Computed values

r²SCAN run on Lu7Bi8ZrO32 in I222, (110) surface finished: γ_surf = 1.08 J m-2
r²SCAN run on Cu3VSe3S in #160, (10-11) surface plane (remark: may be polar) finished: γ_surf = 0.64 J m-2